Lu2Ge2O5 (P-3m1) was studied in rVV10, where its harmonic average of the effective mass of holes over crystal directions equals 2.010 m0.
tetragonal TaNbO5 (I4mm) (under 2 GPa pressure) was studied in WC (remark: doubtful), where its harmonic average of the effective mass of holes over crystal directions equals 1.464 m0.
orthorhombic WMoSSe3 (Pmn21) (biaxially strained by -1% in the (010) plane) was studied in PBE+D3(BJ), where its harmonic average of the effective mass of holes over crystal directions equals 0.888 m0, its E_strained − E_unstrained equals 3.183 meV atom⁻¹ and its ⟨σ_∥⟩ (tension positive) equals -2.514 GPa.
Within DFT-PBE, Sc5Al2N7 (R-3m) (+2% uniaxial strain along [0001]) is found to have a harmonic average of the effective mass of holes over crystal directions of 0.469 m0, an E_strained − E_unstrained of 5.534 meV atom⁻¹ and a σ_uniaxial (tensile > 0) of 8.535 GPa.
Within DFT-PBEsol, orthorhombic Ba2ScNbO6 (Pmm2) (remark: doubtful) is found to have a harmonic average of the effective mass of holes over crystal directions of 1.641 m0.
triclinic LiAuS2 (P1) was studied in DFT-PBE (remark: doubtful), where its harmonic average of the effective mass of holes over crystal directions equals 1.440 m0.
WSSe (P-6m2) was studied in DFT (LDA), where its harmonic average of the effective mass of holes over crystal directions equals 0.729 m0.
Within DFT-r2SCAN, tetragonal SrZrO3 (I4/mcm) (remark: doubtful) is found to have a harmonic average of the effective mass of holes over crystal directions of 2.453 m0.
Within GFN1-xTB (tight binding), Mo4SSe7 (Pm) (+3% biaxial strain in the (001) plane) (remark: doubtful: it relaxed to a cell whose proportions differ from the given one's by over 8%) is found to have a harmonic average of the effective mass of holes over crystal directions of 1.277 m0, an E_strained − E_unstrained of 16.95 meV atom⁻¹ and a ⟨σ_∥⟩ (tension positive) of 4.319 GPa.
Within PBE+D3(BJ), trigonal Zr2S3Se (P3m1) is found to have a harmonic average of the effective mass of holes over crystal directions of 0.301 m0.
Within DFT-r2SCAN, Tl2CO3 (C2/m) (+3% biaxial strain in the (010) plane) (remark: doubtful) is found to have a harmonic average of the effective mass of holes over crystal directions of 2.228 m0.
rhombohedral BiFeO3 (R3c) (+1.5% biaxial strain in the (0001) plane) was studied in DFT-PBEsol (remark: doubtful), where its harmonic average of the effective mass of holes over crystal directions equals 3.441 m0.